Lu2Se2S (Immm)
functional: HSE06+D3
cell volume per atom: 24.8 Å3/atom

Tb2V2O7 (Fd-3m)
functional: DFT (r2SCAN)
ρ: 7.01 g/cm3
signed distance to the hull of all other phases (positive above): 62 meV per atom

InAlTe3 (Cc)
functional: r2SCAN+rVV10 with independent particles and HSE06's gap
variation of the optical absorption onset with polarisation: 0.27 eV
high-frequency dielectric constant ε∞ in the independent-particle approximation: 8.27
absorption coefficient at 589 nm: 5.18 per μm

AgZn2BO4 (I-42m)
functional: r2SCANh
cell volume per atom: 10.3 Å3/atom

Ta2Sb4O11 (P-1)
functional: DFT (r2SCAN)
formation enthalpy: -2.08 eV atom⁻¹

Hf4NbN5 (I4/m)
functional: DFT (r2SCAN)
cell volume per atom: 11.4 Å3/atom

Y3Au3Sb4 (I-43d)
functional: r2SCAN0
magnetization M: 0.00 μB per atom

Ga5P3Se3 (Pmm2)
functional: r2SCAN+rVV10
cell volume per atom: 22.1 Å3/atom

Ag2BeGeSe4 (I-4)
functional: HSE06 with spin-orbit coupling where it matters, over all directions
electron effective mass: 0.17 m_e

Nd2GeBr2 (P-3m1)
functional: Boltzmann equation in r2SCAN+rVV10
off-diagonal share of the lattice thermal conductivity at 300 K from r2SCAN Boltzmann transport: 1.14 %
κL anisotropy (max/min) at 300 K from the r²SCAN phonon BTE: 7.39
κ_lat along the lowest-conductivity axis (T = 300 K, BTE, r²SCAN): 1.00 W/m·K
r2SCAN BTE mode-averaged phonon linewidth normalized by frequency at 300 K: 0.85 %
mean phonon thermal conductivity κph at 300 K calculated using r2SCAN with van der Waals corrections: 5.24 W/m·K

Ti4GaN2 (Cmcm)
functional: DFT (r2SCAN)
magnetization M: 0.00 μB per atom

BaSr3Zr4Se12 (Pm)
functional: DFT (r2SCAN)
phononic thermal conductivity κph parallel to the crystallographic a axis at 300 K from the BTE at the r2SCAN level: 0.95 W/m·K
BTE-calculated b-direction phonon thermal conductivity κph at 300 K in r2SCAN: 2.42 W/m·K
κph ∥ c (300 K, BTE, r2SCAN): 0.88 W/m·K
mean free path above which phonons carry half of the heat at 300 K (Boltzmann transport, r²SCAN): 12.3 nm
average LTC at 300 K excluding isotope scattering, from r2SCAN Boltzmann transport calculations: 1.43 W/m·K
4ph scattering rate Γ_4ph normalised by the total rate for heat-carrying modes at 300 K (BTE with r2SCAN force constants): 7.9 %

Cu3Ge (Pm-3m)
functional: DFT (r2SCAN)
ρ: 8.82 g/cm3
signed distance to the hull of all other phases (positive above): 34 meV per atom
cohesive energy per atom: 3.86 eV atom⁻¹
DOS at EF: 0.30 per eV per atom

Pd6AlSe2 (I4mm)
functional: DFT (r2SCAN)
formation enthalpy: -0.45 eV atom⁻¹

PbSiO4 (I-4)
functional: hybrid DFT (HSE06)
calculated band-gap energy: 3.46 eV

L12 TiRh3
functional: DFT (r2SCAN)
ρ: 10.61 g/cm3
signed distance to the hull of all other phases (positive above): -58 meV per atom
cohesive energy per atom: 5.90 eV atom⁻¹
DOS at EF: 0.83 per eV per atom
experiment: density 10.51 g/cm³

Zr2TiO6 (P42/mnm)
functional: DFT (r2SCAN)
ρ: 5.02 g/cm3
signed distance to the hull of all other phases (positive above): 66 meV per atom
cohesive energy per atom: 7.20 eV atom⁻¹

Ca4GdSe5 (I4/m)
functional: DFT (r2SCAN)
ρ: 4.61 g/cm3
signed distance to the hull of all other phases (positive above): 26 meV per atom
cohesive energy per atom: 4.74 eV atom⁻¹
DOS at EF: 0.24 per eV per atom

disodium ditungstate (Na2W2O7) (Cmc21)
functional: r2SCANh
static εr: 94.1
experiment: Na2W2O7 (Cmce): static permittivity 8.1 (ceramic, microwave frequency)

CuGa5O8 (F-43m)
functional: r2SCAN+U
formation enthalpy: -1.94 eV atom⁻¹

Ti11O14 (C2/m)
functional: r2SCAN+DMFT at 600 K with no U on the anions, paramagnetic
lowest plasmon energy (DMFT, best-conducting or mean polarization): 3.51 eV

In3GaO6 (R-3)
functional: DFT (r2SCAN)
lattice thermal conductivity along the most conductive direction at 300 K (BTE, r2SCAN): 12.45 W/m·K

Ti3InB (Pm-3m), (110) surface
functional: DFT (r2SCAN)
surface energy per unit area: 2.37 J m-2

Hf3GeO8 (P-43m)
functional: r2SCAN+rVV10
cell volume per atom: 10.6 Å3/atom